Computed values

- [Co(C8H4O4)(H2O)5](aq), octahedral, quartet, ligand bound by 1 carboxyl O; ligand, in any protonation state: phthalate: ωB97M-V/SMD//B3LYP-D4 with no outer waters Wiberg bond order from Co to the ligand's carboxyl O 0.20, lowest Wiberg bond order from Co to water 0.15, highest Wiberg bond order from Co to water 0.17